{"compound": "β-Si3N4(0001) with 6.0 Si-H and 6.0 NH per nm²", "system": "surface Si atom (bonded to 3 N, and to O of the adsorbate; 0.2 Å below the adsorbate-free surface's top heavy atom) beside reacted O2 (turned into HO2 (with H from the slab, on Si)), coverage 0.67 per nm²", "method": "r²SCAN+rVV10", "remark": "other products may be lower", "shortest bond length Si-N [Å]": 1.70, "longest bond length Si-N [Å]": 1.74, "bond length Si-O (to the adsorbate) [Å]": 1.67}